Task: estimate the PBE result for BaPt (space group Fm-3m).
Answer: magnetic moment per atom 0.00 μB per atom

Q: What does r²SCAN give for ErCr4Al8 (space group I4/mmm) (remark: 4f moments left out)?
A: The magnetic moment per atom is 0.00 μB per atom.

Task: estimate the r²SCAN result for CeNi4Cu (space group P-6m2) (remark: the magnetic order is undecided).
Answer: magnetic moment per atom 0.02 μB per atom

Task: estimate the r²SCAN result for InMo6S8 (space group R-3).
Answer: magnetic moment per atom 0.00 μB per atom